Experimentally, SrTiO3 (cubic perovskite, Pm-3m) at ambient pressure has a smallest direct gap of 3.75 eV.
Task: estimate the HSE03 result for cubic SrTiO3 (#221) (at 12 GPa).
Answer: theoretical direct band gap 3.420 eV

Q: What does HSE06 give for NaLiTaNbO6 (#146)?
A: The theoretical direct band gap is 4.631 eV.

Task: estimate the revTPSS result for Hf2GeSiO8 (#44).
Answer: E_form -2.74 eV atom⁻¹

Q: What does HSE06@PBE give for Bi2O2Se (#139) (at 3 GPa)?
A: The theoretical direct band gap is 2.202 eV.